Computed values

According to hybrid DFT (HSE06), the point defect P_V in LaVO4 in #14 (25% P doping) has a cell length a of 6.661 Å, a cell length b of 7.242 Å, a c-axis length of 8.362 Å, a mean distance between the dopant and its 4 nearest neighbours of 1.543 Å and a relative change in mean atomic volume of -1.739 %.

According to DFT (r2SCAN), Ta2Nb in #139 has a cell length a of 3.305 Å and a c-axis length of 9.906 Å.

According to DFT (r2SCAN), RbInBr2 in #15 has a D_calc of 3.880 g/cm^3, an average nearest-neighbor distance of 3.082 Å, a cell length a of 10.11 Å, a cell length b of 9.175 Å, a c-axis length of 8.196 Å and a conventional unit cell angle β of 125.8 deg.

According to r2SCAN+SOC, the point defect Hf_Cu in Cu2Al3 in #164 (site fraction 1/12) has a density of electronic states g(E) within roughly 0.4 eV on either side of the Fermi level of 0.270 states/eV per atom.

According to optPBE-vdW, the neutral point defect V_Mg in MgNbGa2 in #123 (32-atom host supercell, chemical potentials taken from the elemental phases) (remark: doubtful: it includes the strain energy of another functional's geometry) has an E_form of 0.2 eV.

According to HISS, a (10-10) film of WCr2 (about 8 Å thick, with Mo for the outermost Cr) has a calculated electronic band gap of 0.0 eV.

According to vdW-DF-cx, the point defect Ca_Zr in 1T-ZrTe2 in #164 (site fraction 1/9) (remark: doubtful) has a density of electronic states g(E) within roughly 0.4 eV on either side of the Fermi level of 0.310 states/eV per atom.

At the DFT (r2SCAN) level, RbSr2BiO5 in #71 shows an atomic volume of 17 A^3/atom.

At the HISS level, Ca4Nb4SnGe3 in #38 shows a density of electronic states g(E) within roughly 0.4 eV on either side of the Fermi level of 0.454 states/eV per atom.

According to hybrid DFT (HSE06), Sr2RuNiSi2 in #115 has an atomic volume of 24 A^3/atom.

According to SevenNet-l3i5 (machine-learned potential), MnCo3Ru2 in #38 has an atomic volume of 12 A^3/atom.

According to hybrid DFT (HSE06), the (10-10) surface plane of FeCo3Pd2 in #164 (6.8 Å thick film) has a density of electronic states g(E) within roughly 0.2 eV on either side of the Fermi level of 0.285 states/eV per atom, a DOS spin polarization near EF of -29.96 % and a largest local spin magnetic moment μ_spin of 3.224 μB.

According to DFT (PBEsol), the (11-20) surface plane of CaAuSb in #186 (4.6 Å thick film) has an ionization energy of 3.8 eV.

At the DFT (r2SCAN) level, Y4Co3Zn in #25 shows a cell length a of 3.958 Å, a cell length b of 3.963 Å and a c-axis length of 11.07 Å.

According to DFT (r2SCAN), the (101) surface plane of Y5Au4Al in #123 (10.5 Å thick film) has a γ_surf of 1.4 J/m2.

At the r2SCAN+SOC level, PbOsO3 in #141 shows a density of electronic states g(E) within roughly 0.4 eV on either side of the Fermi level of 0.530 states/eV per atom.

At the DFT (PBEsol) level, Ag substituting for Mg in BaMgGa in P4/nmm (1 in 8) shows an energy of substitution of 0.2 eV.

At the DFT (PBEsol) level, MgScTi4Co6 in #139 shows an atomic volume of 13 A^3/atom.

At the SevenNet-l3i5 (machine-learned potential) level, Co2PdNi2 in R3m shows a GH of 77.74 GPa, a Young's modulus (Voigt–Reuss–Hill average) of 205.4 GPa, an elastic stiffness constant C11 of 327.1 GPa, an elastic stiffness constant C12 of 143.5 GPa, an elastic stiffness constant C13 of 114.2 GPa and an elastic stiffness constant C33 of 324.3 GPa.

According to MACE-MPA-0+D3(BJ) (machine-learned potential), AsSCl in #156 (remark: doubtful: it relaxed to a cell whose proportions differ from the given one's by over 8%) has an elastic stiffness constant C11 of -28.77 GPa, an elastic stiffness constant C12 of 100.6 GPa, an elastic stiffness constant C13 of 3.72 GPa, an elastic stiffness constant C33 of 21.00 GPa and an elastic stiffness constant C44 of 1.04 GPa.

At the r2SCAN+D3(BJ)-ATM+SOC level, the (010) surface plane of AuGaS2 in #9 (4.2 Å thick film) (remark: doubtful: it includes the strain energy of another functional's geometry) shows a γ_surf of 0.1 J/m2.

At the DFT (r2SCAN) level, hexagonal WO3 in #193 shows a calculated largest energy gap near the Fermi level of 1.527 eV and a calculated highest occupied to lowest unoccupied eigenvalue gap of 1.527 eV. Experimentally, WO3 (P21/c) has a band gap of 2.75 eV.

According to DFT (r2SCAN), Fe3Co8Ni2 in #12 has a density of electronic states g(E) within roughly 0.4 eV on either side of the Fermi level of 0.772 states/eV per atom, a DOS spin polarization near EF of -66.19 % and a largest local spin magnetic moment μ_spin of 2.850 μB.

According to DFT (PBEsol), the point defect Cd_Cu in Pt2CuAl in #123 (site fraction 1/8) has a density of electronic states g(E) within roughly 0.4 eV on either side of the Fermi level of 0.202 states/eV per atom.

At the SevenNet-0 (machine-learned potential) level, Ni substituting for Co in Co2AuSn4 in R-3m (1 in 8) shows an energy of substitution of -0.5 eV.

At the hybrid DFT (HSE06) level, the (10-10) surface plane of Y6RuGa2 in #189 (6.7 Å thick film) shows a calculated electronic band gap of 0.0 eV.

At the DFT (r2SCAN) level, Sr2Pd2Bi3 in #12 shows a minimum distance between any two atoms of 2.847 Å.

At the PET-OMat-S (machine-learned potential) level, the neutral point defect Sb_As in UAsSb in #129 (24-atom host supercell, chemical potentials taken from the elemental phases) shows an E_form of 1.1 eV.

According to SCAN+rVV10, the (11-20) surface plane of Ga2Al2NP3 in #156 (7.3 Å thick film) (remark: doubtful: it includes the strain energy of another functional's geometry) has a γ_surf of 0.6 J/m2.

According to rVV10, U4SbPN4 in Cmmm has a magnetization M of 0.6 Bohr magnetons per atom.

At the SevenNet-l3i5 (machine-learned potential) level, MgHg4Te5 in #160 shows a GH of 11.83 GPa, a Young's modulus (Voigt–Reuss–Hill average) of 31.71 GPa, an elastic stiffness constant C11 of 52.98 GPa, an elastic stiffness constant C12 of 25.52 GPa, an elastic stiffness constant C13 of 21.33 GPa and an elastic stiffness constant C33 of 55.96 GPa.

At the OFR2 level, a neutral N interstitial in La2Cr2C3 in C2/m (28-atom cell, from the pure elements) (remark: doubtful: it includes the strain energy of another functional's geometry) shows an E_form of -1.3 eV.